First-principles data

1. melt-quenched amorphous Al₁₉.₆Mg₁₀.₅Si₈.₂B₇.₃O₂₈.₈N₂₅.₆: r2SCAN (remark: a learned potential made the glass) static dielectric constant 8.46
2. amorphous Hf75Zr19Al6 oxynitride with 33% N: r2SCAN (remark: a learned potential made the glass) static dielectric constant 24.0
3. melt-quenched amorphous Si-B-Sr-O (cation ratio Si:B:Sr = 68:21:11): r2SCAN (remark: a learned potential made the glass) static dielectric constant 5.02
4. melt-quenched amorphous Zn-Sn-Zr-In-O (cation ratio Zn:Sn:Zr:In = 42:31:22:5): r2SCAN (remark: a learned potential made the glass) static dielectric constant 17.1
5. melt-quenched amorphous (Hf₀.₇₂Ti₀.₂Zr₀.₀₈)O₂: r2SCAN (remark: a learned potential made the glass) static dielectric constant 22.8
6. melt-quenched amorphous Al₁₈.₂Ba₁₃.₆Si₁₀.₆O₄₈.₄N₉.₂: r2SCAN (remark: a learned potential made the glass) static dielectric constant 10.2
7. melt-quenched amorphous antimony-tellurium-selenium (49 at.% Sb, 24 at.% Te and 27 at.% Se): r2SCAN (remark: a learned potential made the glass) static dielectric constant 44.0
8. melt-quenched amorphous Si₃₃.₆B₃.₇Sr₃.₇O₂₄.₂N₃₄.₈: r2SCAN (remark: a learned potential made the glass) static dielectric constant 7.45